Formula; Space group; Case; Functional; Remark; Result
zirconium ruthenium nickel silicide ZrRuNiSi₂; I4̄m2, tetragonal; -; DFT-LDA; -; energy of formation -0.8 eV per atom
Ta2Co3Ni; R-3m; -; DFT (PBEsol); -; volume 12 Å³ per atom
HfMo₂Si₂C₅; P3m1, trigonal; -; vdW-DF-cx; -; volume 12 Å³ per atom
silver zinc gallium oxide AgZn₂GaO₄; I4̄2m, tetragonal; -; LDA (VWN); -; computed band gap 0.0 eV
titanium tin carbide Ti₂Sn₃C₅; P3m1, trigonal; -; r2SCAN meta-GGA; doubtful; lattice thermal conductivity along the c axis at 300 K 27.14 W/(m K)
rhombohedral sodium azide; -; -; PET-OMAD-S (machine-learned potential); -; volume 15 Å³ per atom
RbAu3Si; R3m; +1% biaxial strain in the (11-20) plane; r2SCAN meta-GGA; -; "energy relative to the unstrained cell 1.368 meV/atom; mean in-plane stress, positive in tension 0.925 GPa"
HfTa₃Cr₈ intermetallic; P4̄m2, tetragonal; -; AM05; doubtful: it includes the strain energy of another functional's geometry; energy of formation -0.1 eV per atom
CGe₈Si₃; P3m1, trigonal; -; HSEsol; -; volume 20 Å³ per atom
KAgB2O4; Cm; -; r2SCAN meta-GGA; -; volume 15 Å³ per atom
cesium lithium mercury selenide CsLiHgSe₂; I4̄m2, tetragonal; -; MS1; -; energy of formation -1.0 eV per atom
sodium zinc arsenide NaZnAs; P6̄m2, hexagonal; -; mBEEF; -; volume 22 Å³ per atom
HfTiSi2S8; I-4m2; -; TASK; doubtful; mean electron mass 2.21 electron masses
MgZnSe2; Pna21; -; r2SCAN meta-GGA; -; volume 25 Å³ per atom
YPd2Al; P63/mmc; +3.38% shear strain between [11-20] and [1-100]; HSE06 hybrid DFT; -; "density of states within about 0.2 eV of the Fermi level 0.459 states/eV per atom; energy relative to the unstrained cell 0.999 meV/atom; shear stress 0.825 GPa"
IrPt; P4/mmm; -; r2SCAN meta-GGA; -; resistivity times mean free path, ρλ (along c) 3.530 10⁻¹⁶ Ω m²
Pt₂SSe; P4̄m2, tetragonal; -; SG4; -; volume 20 Å³ per atom
lanthanum ruthenium phosphide LaRu₂P₂; I4/mmm, tetragonal; -; r2SCAN meta-GGA; -; volume 18 Å³ per atom
calcium cadmium bromide CaCdBr₂; R3̄m, rhombohedral; -; WC; -; "hole mass (harmonic mean over directions) 0.634 m_e; elastic constant C11 21.45 GPa; elastic constant C12 4.72 GPa; elastic constant C13 1.88 GPa; elastic constant C33 15.28 GPa"
K₄NiSb₂S₈; P1̄, triclinic; -; DFT (PBEsol); -; volume 28 Å³ per atom
In₄PAs₂Sb; P4̄m2, tetragonal; -; DFT (PBEsol); -; "shear modulus (Hill average) 25.11 GPa; Young's modulus (Hill average) 65.26 GPa; elastic constant C11 92.51 GPa; elastic constant C12 27.69 GPa; elastic constant C13 42.94 GPa; elastic constant C33 75.89 GPa"
SrYZn intermetallic; P4/nmm, tetragonal; -; DFT (PBEsol); -; energy of formation -0.1 eV per atom
Ti₃Mn₂Fe intermetallic; P4/mmm, tetragonal; +1.5% (001) biaxial strain; PBEsol+SOC; -; net moment 0.2 μB per atom
scandium tin telluride Sc₂SnTe₄; Cmmm, orthorhombic; -; HSE06 hybrid DFT; -; energy of formation -1.0 eV per atom
CuNiGe₃O₈; Cm, monoclinic; -; DFT (PBEsol); -; volume 10 Å³ per atom
beta-arsenic tritelluride; -; biaxially strained by +1.6% in the (0001) plane, cell otherwise fixed; DFT-LDA; -; "energy relative to the unstrained cell 5.336 meV/atom; mean in-plane stress, positive in tension 1.985 GPa"
AlGa3P2AsSb; Pmm2; -; DFT (PBEsol); -; "longitudinal speed of sound in a polycrystal 5.321 km/s; transverse speed of sound in a polycrystal 3.059 km/s; elastic Debye temperature 357.1 K"
zinc mercury sulfide ZnHgS₂; Pmn2₁, orthorhombic; biaxially strained by +1.5% in the (001) plane, cell otherwise fixed; DFT (PBEsol); without LO-TO splitting; top optical phonon 309 cm⁻¹
InAl₃N₃P; Pm, monoclinic; -; r2SCAN meta-GGA; -; volume 14 Å³ per atom
manganese nickel silicide Mn₂NiSi; P4/mmm, tetragonal; -; PET-OMat-S (machine-learned potential); -; energy of formation -0.3 eV per atom
BaSrBiSbO₆; R3, rhombohedral; -; LC-ωPBE; -; volume 15 Å³ per atom
Al₂Pd₃Zn intermetallic; P4/mmm, tetragonal; keeping the Mg₂Pd₃Zn lattice; r2SCAN meta-GGA; -; "mean distance to the nearest neighbour 2.675 Å; mean distance from the Al site to its 14 nearest neighbours 2.863 Å"